## Si(111) with one chemisorbed chlorine atom on every atop site, recoil ejection of Cl from the surface, PKA: outermost Cl with 1 Cl–Si bond to the surface, direction: outward normal, cell: 1.15 nm², temperature: 0 K
r²SCAN results
remark: Bader's method divides the host's own bonds unreliably
pre-recoil average Bader net charge of the silicon atoms bonded to it: 0.76 e